Within rev-vdW-DF2//r²SCAN+rVV10, the reaction Mn(EtCp)2 → Mn(EtCp)* + EtCp* (Mn(EtCp)2 = bis(ethylcyclopentadienyl)manganese) on clean TiN(100) (1.16 nm² cell) (remark: not checked against measurements; a structure isn't fully relaxed; the gas's spin state is unsure) is found to have a reaction energy from the separated reactants to the adsorbed products of -3.14 eV.
The reaction TiBr4 → TiBr4* (between the inhibitors) at a full inhibitor layer of butanethiol (bound by BuSH → C4H9S* + ½ H2; 5.7 per nm²), less one molecule per cell, on bare Ru(0001) surface (1.57 nm² cell, gas at 10 Pa) was studied in transition-state theory on optB88-vdW//r²SCAN+rVV10 (remark: not checked against measurements; from a constrained structure, not a true saddle; the adsorbed precursor is ionized, so this holds only at about one per cell; the inhibitors move aside, over an unknown barrier; the top may be a constrained point on the way into the layer; with estimated vibrations), where its decadic logarithm of the rate coefficient in s⁻¹ for reaction out of the adsorbed state at 400 °C equals 2.4.
Within rev-vdW-DF2//r²SCAN+rVV10, trimethylgallium adsorbed on a full inhibitor layer of butanethiol (bound by BuSH + OH* → C4H9S* + H2O; 3.3 per nm²), less one molecule per cell, on amorphous HfO₂ film surface with an areal OH density of 6.7/nm² (1.19 nm² cell) (remark: not checked against measurements; one patch of a glass that a learned potential made) is found to have a molecular adsorption energy (negative if bound) of -0.82 eV.
The reaction Ru(tmm)(CO)3 → C7H5O3Ru* + H* (by C-H scission, on the surface's metal atoms; Ru(tmm)(CO)3 = tricarbonyl(trimethylenemethane)ruthenium) on Cu(100) + ½ ML Cl (4-fold hollow, c(2×2)) (1.01 nm² cell, gas at 10 Pa) was studied in transition-state theory on optB88-vdW//r²SCAN+rVV10 (remark: r2SCAN+rVV10 missed its lab check on sticking probabilities; a higher saddle may lie on the way; with estimated vibrations), where its decadic logarithm of the rate coefficient in s⁻¹ for reaction out of the adsorbed state at 250 °C equals -11.2.
The reaction F* + MoOCl4 → Cl* + MoOFCl3 on amorphous SiO2 with 4.1 F per nm² (1.45 nm² cell, gas at 10 Pa) was studied in transition-state theory on HSE06-D3(BJ)//r²SCAN+rVV10 (remark: r2SCAN+rVV10 missed its lab check on sticking probabilities; a higher saddle may lie on the way; one patch of a glass that a learned potential made; the slab has a lower form), where its log10 of the net turnover frequency in s⁻¹ at 150 °C, neglecting competing reactions equals -8.7, its log10 of the net turnover frequency in s⁻¹ at 250 °C, neglecting competing reactions equals -7.2, its log10 of the net turnover frequency in s⁻¹ at 350 °C, neglecting competing reactions equals -6.2 and its log10 of the net turnover frequency in s⁻¹ at 450 °C, neglecting competing reactions equals -5.4.
Within r²SCAN+rVV10, tetrakis(dimethylamido)hafnium adsorbed on a full inhibitor layer of (dimethylamino)trimethylsilane (bound by SiMe3(NMe2) → SiC3H9* + C2H6N*; 1.2 per nm²), less one molecule per cell, on W(110) surface covered by half a monolayer of oxygen on triply coordinated sites in a (2×1) pattern (1.70 nm² cell) (remark: not checked against measurements) is found to have a molecular adsorption energy (negative if bound) of -2.96 eV.